First-principles data

Task: estimate the rev-vdW-DF2 result for the band of the O-H stretch of hydrogen-bonded OH bonded to Si (the higher in wavenumber of 2 such; one mode per cell) at the reacting site after the step O-Ru(C5H5)(CO)2* + H2O → O-Ru(OH)(CO)2* + CpH (earlier: RuCpEt(CO)2 binds at O-H and loses Et as C2H6) on α-cristobalite SiO<sub>2</sub>(101) with a single-silanol density of 4.9 nm⁻² (in-plane cell area of 1.6 nm²) (remark: such values missed their lab check in r2SCAN+rVV10; the product may have lower forms).
Answer: harmonic frequency 3469 cm-1